Computed values

protolytic elimination of HF from ReF₆ + N₂H₄ to form Re(NH₂NH)F₅ in the gas phase | ωB97X-D3(BJ) (remark: spin-contaminated) | length of the newly formed Re–N bond in the first product 2.01 Å | Re-N Mayer BO (bond formed, product 1) 0.96 | partial atomic charge (Hirshfeld) on Re in product 1 0.72 e